Crystal; Space group; Method; Remark; Result
monoclinic Ge3Se2S; C2/m, no. 12; r2SCAN; has imaginary modes; most imaginary phonon frequency -129 cm-1
tetragonal MnCoS2; P-4m2, no. 115; r²SCAN+rVV10; has imaginary modes; most imaginary phonon frequency -29 cm-1
orthorhombic Nb2InF11; Ibam, no. 72; r2SCAN; has imaginary modes; "most imaginary phonon frequency -30 cm-1; highest phonon frequency 709 cm-1; highest longitudinal phonon frequency at gamma 709 cm-1"
monoclinic CdH4P2O4; C2/c, no. 15; r²SCAN+rVV10; has imaginary modes; "most imaginary phonon frequency -20 cm-1; highest phonon frequency 2442 cm-1"
monoclinic GdCd4O10B3; Cm, no. 8; r2SCAN; has imaginary modes; "most imaginary phonon frequency -41 cm-1; highest phonon frequency 1344 cm-1; highest longitudinal phonon frequency at gamma 1339 cm-1"
Sr2TaMoO6; I4/m; r²SCAN+U; has imaginary modes; "most imaginary phonon frequency -53 cm-1; highest phonon frequency 838 cm-1"
monoclinic Cr5NaSe8; C2/m, no. 12; r2SCAN; has imaginary modes; most imaginary phonon frequency -75 cm-1
trigonal NbMn2Sr3O9; P-3m1, no. 164; r²SCAN+U; has imaginary modes; "most imaginary phonon frequency -271 cm-1; highest phonon frequency 860 cm-1"
TaAsO4; C2/m; r²SCAN+rVV10; has imaginary modes; "most imaginary phonon frequency -13 cm-1; highest phonon frequency 940 cm-1; highest longitudinal phonon frequency at gamma 940 cm-1"
tetragonal PuAgBa2O6; I4/m, no. 87; r2SCAN; has imaginary modes; "most imaginary phonon frequency -21 cm-1; highest phonon frequency 643 cm-1"
orthorhombic Sr2GeO4; Pnma, no. 62; r2SCAN; has imaginary modes; "most imaginary phonon frequency -82 cm-1; highest phonon frequency 860 cm-1; highest longitudinal phonon frequency at gamma 860 cm-1"
tetragonal PtBa3O5; P4/mbm, no. 127; r2SCAN; has imaginary modes; most imaginary phonon frequency -236 cm-1
monoclinic Ta2Y5O12; C2/m, no. 12; r2SCAN; has imaginary modes; most imaginary phonon frequency -273 cm-1
orthorhombic Nb5O12F; Pmma, no. 51; r2SCAN; has imaginary modes; "most imaginary phonon frequency -166 cm-1; highest phonon frequency 973 cm-1; highest longitudinal phonon frequency at gamma 955 cm-1"
monoclinic BiBa3O6; P21/c, no. 14; r2SCAN; has imaginary modes; most imaginary phonon frequency -24 cm-1
1T-VSe2; P-3m1; r²SCAN+rVV10; has imaginary modes; "most imaginary phonon frequency -21 cm-1; highest phonon frequency 319 cm-1"
monoclinic Co2Sr2O5; Cm, no. 8; r²SCAN+U; has imaginary modes; "most imaginary phonon frequency -59 cm-1; highest phonon frequency 783 cm-1; highest longitudinal phonon frequency at gamma 783 cm-1"
trigonal Mn2MgO8; P-3m1, no. 164; r²SCAN+rVV10; has imaginary modes; "most imaginary phonon frequency -47 cm-1; highest phonon frequency 1066 cm-1; highest longitudinal phonon frequency at gamma 1065 cm-1"
LaV(PO4)2; C2/m; r²SCAN+U; has imaginary modes; "most imaginary phonon frequency -73 cm-1; highest phonon frequency 1218 cm-1; highest longitudinal phonon frequency at gamma 1183 cm-1"
monoclinic CaSiP2O8; C2/m, no. 12; r2SCAN; has imaginary modes; "most imaginary phonon frequency -82 cm-1; highest phonon frequency 1269 cm-1; highest longitudinal phonon frequency at gamma 1269 cm-1"
monoclinic MnN2F4; C2/m, no. 12; r²SCAN+U+rVV10; has imaginary modes; "most imaginary phonon frequency -36 cm-1; highest phonon frequency 2420 cm-1"
orthorhombic WBa3O5Cl2; Cmcm, no. 63; r2SCAN; has imaginary modes; "most imaginary phonon frequency -21 cm-1; highest phonon frequency 943 cm-1; highest longitudinal phonon frequency at gamma 943 cm-1"
monoclinic NbAgBaS4; P21/m, no. 11; r²SCAN+rVV10; has imaginary modes; "most imaginary phonon frequency -16 cm-1; highest phonon frequency 485 cm-1; highest longitudinal phonon frequency at gamma 485 cm-1"
tetragonal MoLa2O6; I-42m, no. 121; r2SCAN; has imaginary modes; "most imaginary phonon frequency -93 cm-1; highest phonon frequency 967 cm-1; highest longitudinal phonon frequency at gamma 967 cm-1"